Computed values

α-cristobalite SiO2(101) with 4.9 single silanols per nm², band of the La-O stretch of OH bonded to La (one mode per cell) at the reacting site before the step La-O-H* + HfCl4 → La-O-HfCl3* + HCl (earlier: LaCp3 binds at O-H and loses Cp as CpH, then H2O replaces the grafted group's Cp with OH, releasing CpH (twice)), 1.6 nm² cell by DFT (PBEsol) (remark: such values missed their lab check in r2SCAN+rVV10; other bonds also changed, which the equation doesn't show; less sure, as it couples to atoms that were held) -> harmonic vibrational frequency 543 cm-1